Computed values

1. CH3 on hydroxylated α-quartz SiO2(0001) with 9.7 geminal (Q2) silanols per nm², non-dissociative adsorption, θ = 0.70 nm⁻²: r²SCAN+rVV10 minimum nonbonded H(ads)···O(surf) distance 2.64 Å, largest change in d(C–H) from the free to the adsorbed molecule 0.001 Å